A surface Ru atom (bonded to 9 Ru, and to Cl of the adsorbate; 1.2 Å below the adsorbate-free surface's top heavy atom; one of 2 alike) beside intact adsorbed MoCl5 on Ru(0001), with a quarter layer of O in hcp hollows (2×2) (coverage 0.99 per nm²) was studied in PBEsol ΔSCF on r2SCAN+rVV10 geometries (remark: its lab check passed, but had no case like this; at best metastable, as a reacted form is lower), where its binding energy of the Ru 3d5/2 photoemission line (zero at the Fermi level, calibrated using one measured line) equals 279.72 eV and its Ru 3d5/2 core-level shift with respect to the substrate line equals -0.27 eV.
Al(N(CH3)2)F2 adsorbed on Al/Ir-terminated IrAl(110) was studied in rev-vdW-DF2, where its adsorption-induced change in zero-point energy equals 0.03 eV, its Bader charge on the adsorbate (net) equals -0.27 e, its adsorbate-induced work function change, one adsorbate per 1.02 nm² equals -0.02 eV and its ω<sub>max</sub> of the adsorbate (harmonic) equals 2999 cm-1.
Within HSE06 hybrid DFT, vacant O site near the boundary between non-crystalline HfO<sub>2</sub> and non-crystalline In<sub>3</sub>GaZn<sub>2</sub>O<sub>8</sub> (a-HfO<sub>2</sub> side, 3.4 Å from interface 1, site with 3 Hf nearest neighbors) (remark: one site in one model; the defect moves or rebonds away from this site) is found to have a total spin magnetization in charge state +2 of 0.00 μB and a smallest Hf-Hf interatomic distance across the vacant site (charge state +2) of 3.25 Å.
a vacuum-separated HfO<sub>2</sub> (011) slab containing 4 cation planes and constructed from the non-centrosymmetric orthorhombic structure (space group Pca2_1) (P ∥ c, 3 H<sub>2</sub>O(ads) per face and 1 H⁺ transferred (+ face → − face) per 37 Å² cell) was studied in r2SCAN on r2SCAN+rVV10 geometries (remark: not checked against measurements), where its surface energy (mean of both faces, relative to the crystal and free H2O at 0 K) equals -0.17 J/m2, its excess energy over the bulk monoclinic (P21/c) polymorph and free H<sub>2</sub>O molecules at 0 K equals -36.0 meV per cation, its energy of the uncleaved crystal above the bulk monoclinic phase (space group P21/c) equals 61.7 meV per cation and its H<sub>2</sub>O adsorption energy per cell relative to the bare film (negative = favorable) equals -9.450 eV.
Within r2SCAN meta-GGA, the 24 Ga atoms in low-density amorphous structure of InGaZnO<sub>4</sub> at 5.53 grams per cubic centimetre (quenched structure 8, no defects) (remark: such values missed their lab check; a learned potential made the glass) is found to have a mean absolute ⁷¹Ga quadrupolar coupling constant C_Q over all sites of 16.1 MHz, a mean absolute value of C_Q (eQV_zz/h) for ⁷¹Ga in the 20 GaO4 units of 16.0 MHz and a mean absolute value of C_Q (eQV_zz/h) for ⁷¹Ga in the 4 GaO5 units of 17.0 MHz.
Within vdW-DF2, RuCpEt(CO)2 adsorbed on Mo(110), with half a layer of O in threefold hollows (2×1) (molecularly adsorbed at 0.89 per nm²) is found to have a shortest bond from adsorbate O to surface Mo of 2.27 Å.
Within RPBE//rev-vdW-DF2, the reaction Mo(N(CH3)2)3(NH2)* → Mo(HN(CH3)2)(N(CH3)2)2(NH)* on Mo/N-terminated β-Mo2N(001) (remark: this method puts whole depositions too far uphill) is found to have a reaction energy for separately adsorbed reactants and products of -0.04 eV.
Within HSE06 hybrid DFT, P on Si's site next to interstitial O in beta-Si3N4 (P63/m) (in its lowest form at each charge) (remark: the pair may not be bound; the supercell may bias an open shell's anisotropy; not checked against measurements) is found to have a (+1/0) charge transition level above the VBM at -1.5% hydrostatic volume change of 1.313 eV, a (+1/0) charge transition level above the VBM at +1.5% hydrostatic volume change of 1.386 eV, a defect level E(+1/0) − E<sub>v</sub>, (001) biaxial strain of +2% of 1.205 eV, a thermodynamic transition level (+1/0) relative to the valence band maximum, uniaxial stress along [100] giving -1% strain, energetically preferred orientation of 1.419 eV and a thermodynamic transition level (+1/0) relative to the valence band maximum, uniaxial stress along [100] giving +1% strain, energetically preferred orientation of 1.423 eV.